Computed values

crystal  space group  case  functional  remark  result
clean ruthenium (0001) surface  -  reaction Ru(dmpd)2 → C14H21Ru* + H* (by C-H scission; Ru(dmpd)2 = bis(2,4-dimethylpentadienyl)ruthenium) at a full inhibitor layer of acetylacetone (enol) (bound by Hacac → C5H7O2* + ½ H2; 2.5 per nm²), cell footprint 1.57 nm²  optB88-vdW//r2SCAN+rVV10  not checked against measurements; an unconfirmed saddle; the inhibitors move aside, over an unknown barrier  transition-state energy (relative to the separated reactants) 0.30 eV; activation barrier (from the adsorbed state) 1.31 eV; shift of the transition-state energy by the inhibitor (inhibited less uninhibited surface, each at its best site) 2.91 eV
gas-phase ion-pair formation e⁻ + GaCl2(OSiMe3) → GaCl(OSiMe3)⁺ (rearranged) + Cl⁻ + e⁻  -  -  B2GP-PLYP-D3(BJ)//ωB97X-D3(BJ)  not checked against measurements  thermochemical threshold energy at 0 K 6.71 eV
amorphous TiO2 with 4.1 OH per nm²  -  reaction Hf(NMe2)4 → Hf(NMe2)3* + NMe2* (Hf(NMe2)4 = tetrakis(dimethylamido)hafnium), 1.46 nm² cell, gas at 10 Pa  transition-state theory on rev-vdW-DF2//r2SCAN+rVV10  this method missed its lab check on sticking probabilities; one patch of a glass that a learned potential made; the product can fall back, so it assumes a further step that takes 1 s; with estimated vibrations  log10 of the net rate per site in s⁻¹, ignoring competing reactions (150 °C) -5.1; log10 of the net rate per site in s⁻¹, ignoring competing reactions (250 °C) -6.8; log10 of the net rate per site in s⁻¹, ignoring competing reactions (350 °C) -8.7; log10 of the net rate per site in s⁻¹, ignoring competing reactions (450 °C) -10.2
amorphous organosilicate dielectric (SiCOH) averaging 0.67 methyl groups per silicon atom (simulated as Si27C18O45H54)  -  one Ar atom, guest at the saddle point, in the migration bottleneck of one glass model, centred 1.14 Å from the nearest atom before gas insertion, tightest contact Ar to H 2.66 Å  r2SCAN+rVV10  the glass is a bond-switching model  Bader charge of Ar -0.01 e; largest displacement of an atom of the glass 2.09 Å; strain energy of the glass 0.58 eV
surface reaction NH3* + F* ⟶ NH2* + HF* on the Ir(211) slab  -  -  harmonic transition-state theory on RPBE//rev-vdW-DF2  -  log10 of the backward rate constant in s⁻¹ (300 °C, per site at unit coverages) 7.7
molybdenum (Mo)  Im-3m  vacancy-mediated jump of one V solute atom into an adjacent vacant Mo site, 2.73 Å hop along (0.5, 0.5, 0.5) in fractional coordinates  RPBE  not checked against measurements  energy barrier 1.20 eV
zinc-blende boron arsenide  -  Si atom occupying a B lattice site (Si_B), [defect] = 1×10²⁰ cm⁻³, q = +1, ignoring scattering from mobile carriers  PBEsol (partly with r2SCAN force constants) + T-matrix and Boltzmann transport  the same calculation in r2SCAN missed its lab check on dopants that give free carriers  mean phonon-defect scattering rate from the mass change alone (1.5 THz) 0.014 ns⁻¹; mean phonon-defect scattering rate from the mass change alone (2 THz) 0.046 ns⁻¹; mean phonon-defect scattering rate from the mass change alone (3 THz) 0.31 ns⁻¹; mean phonon-defect scattering rate from the mass change alone (4 THz) 1.9 ns⁻¹; mean phonon-defect scattering rate from the mass change alone (6 THz) 2.6 ns⁻¹; mean phonon-defect scattering rate from the mass change alone (8 THz) 0.62 ns⁻¹
gaseous Me2CO  -  name: acetone  CCSD(T)//ωB97X-D3(BJ)  -  vertical ionization energy 9.81 eV; adiabatic ionization energy 9.68 eV
amorphous Si44N62H26 (a model of SiN:H at 20 at.% H concentration)  -  one triplet O2 molecule, bottleneck in one amorphous cell, ringed by 9 Si and 9 N atoms, centred 1.79 Å from the closest atom of the unperturbed matrix, shortest contact d(O–H) = 1.99 Å, at the TS  r2SCAN+rVV10  the glass is a bond-switching model; the search can miss sites where the gas takes an electron or reacts; for the intact gas, which may also react with the glass  harmonic wavenumber of the guest with the glass held still (highest mode) 1470 cm-1; harmonic wavenumber of the guest with the glass held still (2nd highest mode) 280 cm-1; harmonic wavenumber of the guest with the glass held still (3rd highest mode) 230 cm-1; harmonic wavenumber of the guest with the glass held still (4th highest mode) 190 cm-1; harmonic wavenumber of the guest with the glass held still (5th highest mode) 140 cm-1
gas-phase dissociative electron attachment e⁻ + GaMe2(CH2SiMe3) → GaMe2 + CH2SiMe3⁻  -  -  B2GP-PLYP-D3(BJ)//ωB97X-D3(BJ)  not checked against measurements  thermochemical threshold energy at 0 K 2.53 eV
the reaction SiF2I2* → SiFI2* + F* on Si-terminated hexagonal MoSi2(10-11)  -  -  harmonic transition-state theory on rev-vdW-DF2  this method missed its lab check on barriers; an adsorbate has partly split  log10 of the backward rate constant in s⁻¹ (300 °C, per site at unit coverages) -0.8
HfO2:Ti (Pca2₁, Ti on 6.25% of cation sites)  -  ε = -1% (biaxial), (111) film, Hf30Ti2O64 SQS supercell, uniform P reversal along the tetragonal-mediated path  r²SCAN  the same calculation in r2SCAN+rVV10 missed its lab check; the tetragonal structure is distorted; real films switch at far lower fields  intrinsic coercive field from the path's steepest slope (forward) 13.6 MV/cm; intrinsic coercive field from the path's steepest slope (backward) 13.5 MV/cm
gaseous PtF6  -  -  PBE0-D3(BJ)//ωB97X-D3(BJ)  the singlet is spin-contaminated, so the true gap may be twice this; strong spin-orbit coupling is left out  energy of the singlet relative to the triplet 16.4 kJ/mol
gas-phase reaction Ir(Me-amd)3 → Ir(Me-amd)2 + Me-amd  -  Me-amd: N,N'-dimethylacetamidinato  a collision-limit estimate on PBE0-D3(BJ)  not checked against measurements  log10 of an upper bound on the high-pressure rate constant in s⁻¹ (200 °C) -9.0; log10 of an upper bound on the high-pressure rate constant in s⁻¹ (300 °C) -3.8; log10 of an upper bound on the high-pressure rate constant in s⁻¹ (400 °C) -0.2
amorphous phase of In-Ga-Zn-O with 4:2:3 cation stoichiometry  -  O atom (bonded to 2 In and 2 Zn; 3.10 Å from the defect) at an O vacancy (charge 0; the missing O was bonded to 2 In and 1 Ga; nearest metals Ga at 1.4 Å, In at 1.8 Å, In at 2.3 Å, Zn at 2.7 Å and Zn at 3.4 Å)  r²SCAN  such values missed their lab check; a learned potential made the glass  quadrupole coupling C_Q of ¹⁷O -1.88 MHz; field-gradient asymmetry η 0.60
gas-phase ion-pair formation e⁻ + Hf(EtCp)(NMe2) → Hf(NMe2)⁺ + EtCp⁻ + e⁻  -  -  B2GP-PLYP-D3(BJ)//ωB97X-D3(BJ)  not checked against measurements  thermochemical threshold energy at 0 K 8.30 eV
freestanding (101)-oriented HfO2 thin film 8 cation layers thick, cut from the ferroelectric orthorhombic Pca2_1 phase  -  P ∥ c, Cl⁻(ads) on the P+ face and H⁺(ads) on the P− face, 1 of each per 36 Å² cell  r2SCAN+rVV10  not checked against measurements  effective coordination number in cation layer 1 (counted from the polarization's positive face) 5.2; effective coordination number in cation layer 2 (counted from the polarization's positive face) 6.7; effective coordination number in cation layer 3 (counted from the polarization's positive face) 6.8; effective coordination number in cation layer 4 (counted from the polarization's positive face) 6.8; effective coordination number in cation layer 5 (counted from the polarization's positive face) 6.8; effective coordination number in cation layer 6 (counted from the polarization's positive face) 6.8
freestanding (011)-oriented ZrO2 thin film 8 cation layers thick, cut from the ferroelectric orthorhombic Pca2_1 phase  -  polar c axis, +3% in-plane biaxial strain, 1 OH⁻ on the P+ face and 1 H⁺ on the P− face per 40 Å²  one-shot HSE06 on r2SCAN+rVV10 orbitals and geometries  not checked against measurements; sensitive to the arrangement of H; the k-mesh can miss a band edge  electron affinity (from the bulk band edge, polarization's positive face) 2.56 eV; electron affinity (from the bulk band edge, polarization's negative face) 0.88 eV
CH3N(CH3)CHO_ads on copper (111)  -  -  RPBE//rev-vdW-DF2  the same calculation in rev-vdW-DF2 missed its lab check  adsorption energy (negative if bound) 0.22 eV; formation energy (against CH4(g), NH3(g), H2O(g) and H2(g)) 4.25 eV
bulk CuCl2 crystal  C2/m  etch reaction CuCl2(s) + 2 N2H4(g) → CuCl2(N2H4)2(g)  r2SCAN+rVV10  -  overall reaction energy per atom removed -0.70 eV
lone nickel adatom on suspended monolayer graphene with a subnanometre pore of one missing C6 ring, its 6 rim atoms replaced by oxygen  -  -  rev-vdW-DF2 on r2SCAN+rVV10 geometries  not checked against measurements; the saddle is unconfirmed; assumes that the spin changes freely  barrier to pass through the sheet from where it lands 1.41 eV; barrier to pass through the sheet from its deepest site 1.14 eV
amorphous InGaZnO4 of low density (5.24 g/cm³)  -  Zn atom (with a share of the trapped electrons; neighbours O at 1.95, 2.01 and 2.05 Å; nearest metal In at 2.64 Å; 5.38 Å from the defect) at interstitial H (charge -1; as a hydroxyl; nearest metals Ga at 2.5 Å, In at 2.8 Å, Zn at 3.1 Å, Ga at 3.2 Å and Zn at 5.4 Å)  r2SCAN ΔSCF  not checked against measurements; a learned potential made the glass; it may ionize in a larger cell; metals trap two of the electrons, and in HSE06 such forms are almost never as stable as charge +1; includes a lasting rearrangement of the glass; without the cell's charged background, about 0.2 eV higher per unit of positive charge  core-level Zn 2p binding-energy shift (relative to its element's mean in the defect-free film) -0.19 eV
beta-Si3N4(0001) initially bearing 6.0 × 10¹⁴ F/cm² and 6.0 × 10¹⁴ NH/cm², with one N replaced by 3 F at each of 0.7 × 10¹⁴ sites/cm²  -  simulation cell with a 1.50 nm² cross-section parallel to the surface  HSE06//r2SCAN+rVV10  a rebuilt layer, which a real surface needn't reach  shift of the vacuum level from the unmodified surface (against the potential deep in the slab) 0.22 eV
pristine (010) facet of Pnma NiSi (smallest lattice constant b)  -  Cl atom (in C2H6ClSi; bonded to Si, and to Ni of the surface) of reacted SiMe2Cl2 (split into C2H6ClSi (on Ni and Si) and Cl (on Si)), adsorbed at a surface density of 0.89 × 10¹⁴ per cm²  PBEsol ΔSCF on r2SCAN+rVV10 geometries  its lab check passed, but had no case like this; the thin slab distorts; the surface is metastable, as it has a lower form; other products may be lower  core-level Cl 2p3/2 binding energy (from the Fermi level, calibrated to one measured line) 199.39 eV
breaking of the Si-O bond in a cluster model of SiO2, Si(OH)3-OSi(OH)3, by H3PO4 with H3O⁺ participation in the aqueous phase  -  associative route in 1 M pre-associated etchant with 3 extra explicit solvent waters  r2SCAN-D4/SMD//B3LYP-D4  this method missed its lab check; the change with temperature is unreliable  log10 of the Eyring rate per bond in s⁻¹ (80 °C, 1 mol/L of preassociated etchant) 3.4; log10 of the Eyring rate per bond in s⁻¹ (160 °C, 1 mol/L of preassociated etchant) 3.0
niobium (Nb)  Im-3m  Nb vacancy at the coherent (112) twin boundary, laterally displaced from the ideal structure  r²SCAN  -  relaxation volume (far from the fault) -8.1 Å³
gas-phase reaction Ti(OtBu)4 + H2 → TiH(OtBu)3 + tBuOH  -  -  PBE0-D3(BJ)  not checked against measurements  reaction enthalpy at 298 K 141.1 kJ/mol; reaction entropy at 298 K and 1 bar 58 J/(mol K)
GaEt3 adsorbed on bare NiAl(110)  -  non-dissociative adsorption, θ = 1.08 nm⁻²  r2SCAN+rVV10  at best metastable, as a reacted form is lower in r2SCAN+rVV10  net Bader charge on the adsorbate -0.56 e; work function change on adsorption -0.64 eV
the aqueous conversion of [In(C4H13N3)(H2O)3]³⁺ (distorted octahedral, singlet, ligand bound by 3 amine N) to [In(C4H14N3)(OH)(H2O)3]³⁺ (octahedral, singlet, ligand bound by 2 amine N, protonated at amine N)  -  balanced by liquid water; ligand, in any protonation state: diethylenetriamine  ωB97M-V/SMD//B3LYP-D4 with no outer waters  not checked against measurements  standard Gibbs energy change at 25 °C 6.5 kJ/mol
gaseous TiF(OH)2  -  name: fluorodihydroxotitanium  binary-encounter-Bethe (BEB) theory on Hartree-Fock orbitals with an ωB97M-V threshold  not checked against measurements; Hartree-Fock's electronic state may differ from DFT's  peak total electron-impact ionization cross section 7.64 Å²; electron energy at the peak of the ionization cross section 102 eV
loss of H⁺ from the neutral complex [Ni(C2O4)(H2O)4] to give [Ni(C2O4)(OH)(H2O)3]⁻ in water  -  ligand, in any protonation state: oxalate  ωB97M-V/SMD//B3LYP-D4 with 12 explicit outer waters  this method missed its lab check; the method's mean absolute error on like measurements is 1.6 log units  pKa at 25 °C 10.3; standard Gibbs energy of reaction at 25 °C 58.7 kJ/mol
polar orthorhombic (Pca21) HfO2 with Ba on 3.12% of the cation sites and compensating vacancies on 1.56% of the O sites  -  (111) film at 0% biaxial strain, one quasi-random Hf31BaO63 cell, lowest unconstrained path found for polarization reversal in 32 formula units  r2SCAN+rVV10  -  volume per cation site (at the transition state) 33.81 Å³; calculated band gap (at the transition state) 4.58 eV